{"compound": "CH3CH2CH2CH3* dissociation to CH3CH2CH2CH2* and H* on Mo/Si-terminated t-MoSi2(110)", "method": "harmonic transition-state theory on RPBE//rev-vdW-DF2", "log10 of the reverse rate coefficient in s⁻¹ per surface site at 300 °C, for unit coverages of the reacting species": 6.9, "log10 of the probability of reaction per surface impingement from the gas at 300 °C": -15.8}
{"compound": "reaction AlH(hfac)* → AlH* + hfac* on Al-terminated θ-CuAl2(001)", "system": "hfac: hexafluoroacetylacetonate", "method": "harmonic transition-state theory on r2SCAN+rVV10//rev-vdW-DF2", "remark": "the same calculation in rev-vdW-DF2 missed its lab check on barriers; the surface itself rearranges; the barrier may be too low, as DFT didn't follow the whole path; DFT didn't follow the whole path", "log10 of the reverse rate coefficient in s⁻¹ per surface site at 300 °C, for unit coverages of the reacting species": 3.0}
{"compound": "the reaction SiH4* + F* → SiH3* + HF* on Mo(110) precovered with 10.7 F per nm²", "system": "1.12 nm² cell", "method": "harmonic transition-state theory on rev-vdW-DF2", "remark": "this method missed its lab check on clean surfaces' barriers; an adsorbed state may be short-lived; the layer rearranges into a higher form than its reference, and a lower one may exist; the layer has a lower arrangement that the search missed; the barrier may be too high, as the path starts above the reactants' lowest state; only an estimate, as no saddle converged", "log10 of the reverse rate coefficient in s⁻¹ per surface site at 300 °C, for unit coverages of the reacting species": -1.2}
{"compound": "SiH3OC(CH3)(CHC(CH3)(O))(a) → SiH2OC(CH3)(CHC(CH3)(O))(a) + H(a) on ruthenium(10-15)", "method": "harmonic transition-state theory on rev-vdW-DF2", "remark": "this method missed its lab check on barriers; it probably has a faster way to split; no saddle, as the path falls straight to the products; a reactant or product has no intact minimum", "log10 of the reverse rate coefficient in s⁻¹ per surface site at 300 °C, for unit coverages of the reacting species": -17.2}
{"compound": "Mo(NH2)Br4* → Mo(HBr)(NH)Br3* on the Mo/N-terminated β-Mo2N(001) surface", "method": "harmonic transition-state theory on r2SCAN+rVV10//rev-vdW-DF2", "remark": "the same calculation in rev-vdW-DF2 missed its lab check on barriers", "log10 k_r (s⁻¹) for the reverse reaction at 300 °C": 10.1}
{"compound": "surface reaction *HF → *F + *H on the Ir(211) surface already carrying 14.6 fluorine atoms per nm²", "system": "1.09 nm² cell", "method": "harmonic transition-state theory on RPBE//rev-vdW-DF2", "remark": "the layer rearranges into a higher form than its reference, and a lower one may exist; the layer has a lower arrangement that the search missed; only an estimate, as no saddle converged", "log10 of the reverse rate coefficient in s⁻¹ per surface site at 300 °C, for unit coverages of the reacting species": 9.2}
{"compound": "AlHF2* dissociation to AlF2* + H* on the CoAl(110) surface exposing both Al and Co", "method": "harmonic transition-state theory on optB88-vdW//rev-vdW-DF2", "remark": "the same calculation in rev-vdW-DF2 missed its lab check on barriers", "log10 of the reverse rate coefficient in s⁻¹ per surface site at 300 °C, for unit coverages of the reacting species": 12.2, "log10 of the probability of reaction per surface impingement from the gas at 300 °C": 0.0}
{"compound": "the reaction CH2C(O)CHC(CH2)O* → CH2CCHC(CH2)O* + O* on Sc/Si-terminated ScSi(010) (axes c < a < b)", "method": "harmonic transition-state theory on RPBE//rev-vdW-DF2", "remark": "the program warned about an electronic state", "log10 of the reverse rate coefficient in s⁻¹ per surface site at 300 °C, for unit coverages of the reacting species": -3.2}
{"compound": "elementary step Nb(CH3)Cl2* + * → Nb(CH3)Cl* + Cl* on NbSi2(10-12) with Si termination", "method": "harmonic transition-state theory on rev-vdW-DF2", "remark": "this method missed its lab check on barriers", "log10 of the reverse rate coefficient in s⁻¹ per surface site at 300 °C, for unit coverages of the reacting species": 8.1}
{"compound": "scission of surface-bound SiClCH2CHCH2 into surface-bound CH2CHCH2 and SiCl on the Ni/Si termination of NiSi(111)", "method": "harmonic transition-state theory on RPBE//rev-vdW-DF2", "log10 of the reverse rate coefficient in s⁻¹ per surface site at 300 °C, for unit coverages of the reacting species": -0.7}
{"compound": "the reaction Al(CH3CH(CH2)CH3)3* → Al(CH3CH(CH2)CH3)2* + CH3CH(CH2)CH3* on Al/Ni-terminated NiAl(110)", "method": "harmonic transition-state theory on RPBE//rev-vdW-DF2", "log10 of the reverse rate coefficient in s⁻¹ per surface site at 300 °C, for unit coverages of the reacting species": 6.1, "log10 of the probability of reaction per surface impingement from the gas at 300 °C": -14.0}
{"compound": "reaction Ru(chd)(CO)3* → Ru(cyclo[CH2CHCHCHCHCH])(CO)3* + H* on Al-terminated RuAl(100)", "system": "chd: 1,3-cyclohexadiene", "method": "harmonic transition-state theory on optB88-vdW//rev-vdW-DF2", "remark": "the same calculation in rev-vdW-DF2 missed its lab check on barriers; the barrier may be too low, as DFT didn't follow the whole path", "log10 of the reverse rate coefficient in s⁻¹ per surface site at 300 °C, for unit coverages of the reacting species": 2.5, "log10 of the probability of reaction per surface impingement from the gas at 300 °C": 0.0}
{"compound": "the reaction CoH(PF3)4* → Co(PF3)4* + H* on Co/Si-terminated CoSi(100)", "method": "harmonic transition-state theory on RPBE//rev-vdW-DF2", "remark": "no saddle was found on the path", "log10 of the reverse rate coefficient in s⁻¹ per surface site at 300 °C, for unit coverages of the reacting species": 11.6, "log10 of the probability of reaction per surface impingement from the gas at 300 °C": -12.0}
{"compound": "the reaction CH3Cl* → CH3* + Cl* on Si-terminated CoSi2(111)", "method": "harmonic transition-state theory on RPBE//rev-vdW-DF2", "log10 of the reverse rate coefficient in s⁻¹ per surface site at 300 °C, for unit coverages of the reacting species": -7.2, "log10 of the probability of reaction per surface impingement from the gas at 300 °C": -14.4}
{"compound": "Co(CH2CCH2)(CO)3(a) → Co(CO)3(a) + CH2CCH2(a) on the cobalt (0001) surface", "method": "harmonic transition-state theory on RPBE//rev-vdW-DF2", "remark": "a ligand is bound by another atom than usual; the program warned about an electronic state", "log10 of the reverse rate coefficient in s⁻¹ per surface site at 300 °C, for unit coverages of the reacting species": 4.8}
{"compound": "H-transfer step from adsorbed CH2CH2I to the Rh(111) surface, CH2CH2I* → CH2CHI* + H*", "method": "harmonic transition-state theory on r2SCAN+rVV10//rev-vdW-DF2", "remark": "the same calculation in rev-vdW-DF2 missed its lab check on barriers; only an estimate, as no saddle converged; the slab's lower magnetic state isn't used; a reactant or product has no intact minimum", "log10 of the reverse rate coefficient in s⁻¹ per surface site at 300 °C, for unit coverages of the reacting species": 8.0}
{"compound": "the reaction SiBr2Cl2* → SiBr2Cl* + Cl* on Si-terminated TiSi(210) (axes b < c < a)", "method": "harmonic transition-state theory on RPBE//rev-vdW-DF2", "remark": "only an estimate, as no saddle converged", "log10 of the reverse rate coefficient in s⁻¹ per surface site at 300 °C, for unit coverages of the reacting species": -4.9, "log10 of the probability of reaction per surface impingement from the gas at 300 °C": -11.0}
{"compound": "surface reaction Si3H8_ads → SiH3SiH2_ads + SiH3_ads on Mo5Si3(110), Si termination", "method": "harmonic transition-state theory on optB88-vdW//rev-vdW-DF2", "remark": "the same calculation in rev-vdW-DF2 missed its lab check on barriers; it probably has a faster way to split; only an estimate, as no saddle converged; a reactant or product has no intact minimum", "log10 of the reverse rate coefficient in s⁻¹ per surface site at 300 °C, for unit coverages of the reacting species": -6.4}
{"compound": "splitting of adsorbed C2 into 2 adsorbed carbon atoms on the (111) face of Al3Sc terminated by aluminum and scandium", "method": "harmonic transition-state theory on optB88-vdW//rev-vdW-DF2", "remark": "the same calculation in rev-vdW-DF2 missed its lab check on barriers; an adsorbed atom has sunk below the surface", "log10 of the reverse rate coefficient in s⁻¹ per surface site at 300 °C, for unit coverages of the reacting species": -2.7}
{"compound": "SiCl3I(a) → SiCl3(a) + I(a) on the Si-terminated (111) face of TiSi2, Strukturbericht C54", "method": "harmonic transition-state theory on RPBE//rev-vdW-DF2", "log10 of the reverse rate coefficient in s⁻¹ per surface site at 300 °C, for unit coverages of the reacting species": 2.6, "log10 of the probability of reaction per surface impingement from the gas at 300 °C": -10.6}
{"compound": "AlH2Br(ads) → AlH2(ads) + Br(ads) on Al-terminated γ-TiAl(110)", "method": "harmonic transition-state theory on r2SCAN+rVV10//rev-vdW-DF2", "remark": "the same calculation in rev-vdW-DF2 missed its lab check on barriers; the slab's lower magnetic state isn't used", "log10 of the reverse rate coefficient in s⁻¹ per surface site at 300 °C, for unit coverages of the reacting species": 11.6, "log10 of the probability of reaction per surface impingement from the gas at 300 °C": 0.0}
{"compound": "the reaction CH3OH* + O* → CH3O* + OH* on W(110)", "method": "harmonic transition-state theory on optB88-vdW//rev-vdW-DF2", "remark": "the same calculation in rev-vdW-DF2 missed its lab check on barriers", "log10 of the reverse rate coefficient in s⁻¹ per surface site at 300 °C, for unit coverages of the reacting species": 9.2}
{"compound": "the reaction Ni(acac)2* → Ni(CH3C(O)CHC(CH2)O)(acac)* + H* on Ni(111)", "system": "acac: acetylacetonate", "method": "harmonic transition-state theory on RPBE//rev-vdW-DF2", "log10 of the reverse rate coefficient in s⁻¹ per surface site at 300 °C, for unit coverages of the reacting species": 7.3, "log10 of the probability of reaction per surface impingement from the gas at 300 °C": -23.0}
{"compound": "the reaction AlH(CH3)2Cl* + TiCl3* → Al(CH3)2Cl* + TiHCl3* on Al-terminated Al3Ti(110)", "method": "harmonic transition-state theory on optB88-vdW//rev-vdW-DF2", "remark": "the same calculation in rev-vdW-DF2 missed its lab check on barriers; an adsorbate has partly split; further bonds break past the saddle", "log10 of the reverse rate coefficient in s⁻¹ per surface site at 300 °C, for unit coverages of the reacting species": 5.4}